Computed values

formula; space group; theory; result
monoclinic Lu2O3; C2/m, #12; r2SCAN; "electron m* at 22° relative to the c axis 0.83 m₀; b-axis electron effective mass 0.85 m₀; me* at 2° from [101] 1.6 m₀"
C12H6N2O4Pb; Pmn21, #31; r2SCAN+rVV10; "electron effective mass along [100] 1.2 m₀; b-axis electron effective mass 2.4 m₀; electron effective mass along c 3.5 m₀"